[PET-MAD-S 1.6 (machine-learned potential)] ZrNbGe2 (space group Immm): volume = 18.0 Å³/atom